(101) facet of SiO2 in the α-cristobalite phase capped with 4.9 NH2 per nm², Hf atom (in Cl3Hf; bonded to 3 Cl, and to 3 N of the surface) of the adsorbed product of the step N-H* + HfCl4 → N-HfCl3* + HCl, coverage 0.61 per nm² | r2SCAN on r2SCAN+rVV10 geometries (remark: one of several forms of this termination; the surface is metastable, as it has a lower form; the product may have lower forms) | ground-state Bader charge of Hf: 2.44 e | Bader atomic charge q(Hf) in the core-hole final state, hole charge counted: 2.44 e | number of electrons gained by the adsorbate on core-hole formation from Bader analysis, which overestimates the charge transfer: 0.45
fluorinated monoclinic HfO2(-111), with 18.3 F per nm², surface Hf atom (bonded to 4 F and 4 O; 2.2 Å below the adsorbate-free surface's top heavy atom) beside intact adsorbed HCOOH, coverage 0.76 per nm² | r2SCAN on r2SCAN+rVV10 geometries (remark: the surface is metastable, as it has a lower form; a bond of the surface opens) | ground-state Bader charge of Hf: 2.73 e | Bader atomic charge q(Hf) in the core-hole final state, hole charge counted: 2.92 e
one Hf adatom on unsupported monolayer graphene bearing a divacancy in the 555-777 configuration, where it lands | r2SCAN+rVV10 | Hf Bader charge: 1.43 e | Hirshfeld spin moment of Hf: 1.14 Bohr magnetons | net spin magnetization: 2 Bohr magnetons | shortest Hf–C interatomic distance: 2.26 Å
HfZrO4 [Pc], interstitial O, polar orthorhombic phase, Hf and Zr in alternate (001) planes, charge 0, on the O site with 2 Zr at 2.04 to 2.16 Å and 1 Hf at 2.13 Å | DFT-r2SCAN | QTAIM charge of a single Hf atom 2.7 Å away from the defect centre: 2.67 e | QTAIM charge of a single O atom 2.8 Å away from the defect centre: -1.32 e | QTAIM charge of a single Zr atom 2.8 Å away from the defect centre: 2.66 e | QTAIM charge of a single O atom 2.9 Å away from the defect centre: -1.34 e | QTAIM charge of a single O atom 3.3 Å away from the defect centre: -1.35 e | QTAIM charge of a single O atom 3.4 Å away from the defect centre: -1.34 e
amorphous HfO2 capacitor with TiN(001) electrodes, Hf atom (bonded to 5 O at 2.05 to 2.48 Å and 1 N at 2.33 Å; 1.8 Å from the defect's centre; 2.4 Å into the amorphous HfO2 from the electrode's outer plane) at an O vacancy (2.0 Å into the amorphous HfO2 from the electrode's outer plane) in a stack | DFT-r2SCAN (remark: one small model of the interface; the stack has a lower, rebuilt form) | ground-state Bader charge of Hf: 2.38 e | number of screening electrons drawn onto the core-hole atom in states within roughly 1 eV of the Fermi energy: 0.16
TaN(001)/a-HfO2/TaN(001) MIM structure with 4.8 added oxygen atoms per nm², Hf atom (bonded to 6 O at 2.01 to 2.20 Å; 3.8 Å into the amorphous HfO2 from the electrode's outer plane) in a stack | DFT-r2SCAN (remark: one small model of the interface; the stack has a lower, rebuilt form) | ground-state Bader charge of Hf: 2.70 e
SiC [P63mc], Hf on Si's site at the quadruple Shockley stacking fault (4,4) on (0001), 4H polytype, Zhdanov numbers counted towards the Si face, charge 0 | r2SCAN (VASP) | Bader charge on Hf at the site closest to the fault plane: 2.0 e | minimum Hf–C separation for the site nearest the fault plane: 2.089 Å | distance of the Hf atom from its nominal position when occupying the site nearest the fault plane: 0.00 Å | Bader charge of Hf far from the fault: 2.0 e | smallest hafnium–carbon separation well away from the fault: 2.092 Å | Hf off-site displacement (far from the fault plane): 0.06 Å
OH/NH-terminated β-Si3N4(0001) with 6.0 OH nm⁻² and 6.0 NH nm⁻², Hf atom (in Cl3Hf; bonded to 3 Cl, and to O of the surface) of the adsorbed product of the step O-H* + HfCl4 → O-HfCl3* + HCl, coverage 0.67 per nm² | r2SCAN on r2SCAN+rVV10 geometries (remark: the surface is metastable, as it has a lower form; the product may have lower forms) | ground-state Bader charge of Hf: 2.39 e
InGaZnO4 [P2/m], Hf–O complex (Hf_In–O_i), Ga and Zn ordered in rows, charge +1, on the In site with 6 O at 2.17 to 2.23 Å and the O site with 1 Ga at 1.94 Å and 3 In at 2.21 to 2.23 Å, atom: Hf with 7 O at 2.07 to 2.35 Å, part of the defect | DFT-r2SCAN | ground-state Bader charge of Hf: 2.65 e
HfSiO4 [I4_1/amd], hafnium–oxygen divacancy (VHf–VO), charge -2, atom: Hf with 7 O at 1.97 to 2.42 Å, 2.3 Å from the defect | DFT-r2SCAN | ground-state Bader charge of Hf: 2.71 e | change in Hf Bader charge relative to the perfect crystal: -0.03 e
Ru(0001)/amorphous HfO2/Ru(0001) stack, Hf atom (bonded to 5 O at 2.09 to 2.15 Å and 2 Ru at 2.86 to 3.27 Å; 2.0 Å from the defect's centre; 2.6 Å into the amorphous HfO2 from the electrode's outer plane) at an O vacancy (2.2 Å into the amorphous HfO2 from the electrode's outer plane) in a stack | DFT-r2SCAN (remark: one small model of the interface; the stack has a lower, rebuilt form; includes a wider rearrangement of the stack) | ground-state Bader charge of Hf: 2.52 e | number of screening electrons drawn onto the core-hole atom in states within roughly 1 eV of the Fermi energy: 0.44
orthorhombic Hf0.5Zr0.5O2 between W(001) electrodes, Hf atom (bonded to 4 O at 2.03 to 2.15 Å and 2 W at 3.18 to 3.39 Å; 2.2 Å into the orthorhombic Hf0.5Zr0.5O2 from the electrode's outer plane that the polarization points towards) in a stack | DFT-r2SCAN (remark: one small model of the interface) | ground-state Bader charge of Hf: 2.19 e | number of screening electrons drawn onto the core-hole atom in states within roughly 1 eV of the Fermi energy: 0.21
amorphous HfO2 between Ti3AlC(001) electrodes, Hf atom (bonded to 7 O at 2.03 to 2.32 Å; 4.8 Å into the amorphous HfO2 from the electrode's outer plane) in a stack | DFT-r2SCAN (remark: one small model of the interface; the stack's own moments are left out) | ground-state Bader charge of Hf: 2.71 e
Al3Sc [Pm-3m], Hf_Sc at the (111) SISF, with a shift of 1/3[-1-12] | DFT-r2SCAN | Bader charge on Hf at the site closest to the fault plane: 0.82 e | nearest-neighbor distance of Hf on the site nearest the fault plane: 2.879 Å | Bader charge of Hf far from the fault: 0.76 e | nearest-neighbor distance of Hf far from the fault: 2.89 Å | defect relaxation volume away from the fault, in the bulk-like region: -2.0 Å³